DFT results

| Crystal | Symmetry | System | Functional | Remark | Result |
|---|---|---|---|---|---|
| Hf3Zr3N4O6 | Cm | - | HSE06@PBE | - | computed largest spacing between adjacent energy levels near the Fermi level 4.316 eV; computed energy of the lowest unoccupied state relative to the highest occupied state 4.316 eV |
| IrPtNi2Si4 | Pm | Ge-for-Si substitution (next to 2 Ir, 3 Ni and 1 Pt), x_Ge = 25% | GGA-PBEsol | - | lattice parameter along the a axis 5.261 Å; b 3.481 Å; c-axis lattice parameter 5.940 Å; average distance from the dopant site to its 6 nearest neighbors 2.446 Å; lattice volume change on a per-atom basis 2.424 % |
| Na6AsPS8 | P-4 | neutral Na vacancy (site 3 of 4), 32-atom cell, chemical potentials of the pure elements | DFT-LDA | doubtful: it includes the strain energy of another functional's geometry | defect formation energy 3.03 eV |
| fcc Zr | - | (111) facet, film 7.7 angstroms in thickness | GGA-PBEsol | - | mean distance to the closest neighbouring atom 3.066 Å; slab thickness between the outermost nuclei 4.931 Å; smallest interatomic separation 3.066 Å |
| NaCd | Pmmn | (010) surface, 13.1 Å film | GGA-PBEsol | - | surface formation energy 0.29 J/m² |
| Ga3AlAs4 | Cm | neutral Ga vacancy (site 1 of 3), 32-atom cell, chemical potentials of the pure elements | PBE+D3(BJ) | doubtful: it includes the strain energy of another functional's geometry | defect formation energy 3.44 eV |
| AuCd-type MoIr | - | - | vdW-DF-cx | doubtful: it includes the strain energy of another functional's geometry | E_f -0.35 eV per atom |
| ThHg2 | - | (11-20) film, about 7 Å thick, with Cd for the outermost Hg | r2SCAN+SOC | - | work function Φ 3.98 eV |